First-principles data

At the LAK ΔSCF on r²SCAN geometries level, a Ga atom (neighbours O at 1.83, 1.90, 1.94, 1.99 and 2.05 Å; nearest metal Ga at 2.89 Å; 2.41 Å from the defect) at interstitial H (charge +1; as a hydroxyl; nearest metals Ga at 2.4 Å, Ga at 2.4 Å, Ga at 2.8 Å, Zn at 3.0 Å and Ga at 3.1 Å) in amorphous 1:4:1 indium-gallium-zinc oxide (remark: not checked against measurements; a learned potential made the glass; without the cell's charged background, about 0.2 eV higher per unit of positive charge) shows a ΔBE(Ga 2p) relative to the Ga mean in the defect-free film of 0.21 eV.